1. PrNdCl6 (space group P-6): r2SCAN+rVV10 ΔEf -2.76 eV/atom